When MoHf2SiC4 [P3m1] (under uniaxial strain of +1.5% in the [1-100] direction) is calculated with DFT (PBEsol), the D(E) averaged from about 0.2 eV below to about 0.2 eV above EF is 0.281 states/eV per atom and the applied uniaxial stress (σ > 0 for tension) is 2.872 GPa.